Calculated properties

- α-cristobalite SiO2(101) with a single-silanol surface concentration of 4.9 × 10¹⁴ cm⁻², reaction O-H* + Pd(acac)2 → O-Pd(acac)* + Hacac (first ligand exchange), 1.63 nm² supercell: HSE06-D3(BJ)//r²SCAN+rVV10 with a ωB97M-V cluster correction (remark: r2SCAN+rVV10 missed its lab check on barriers) E_a (from the adsorbed state) 1.07 eV, relative energy of the TS (separated reactants = 0) -0.55 eV, back-reaction barrier from the surface-bound products 0.35 eV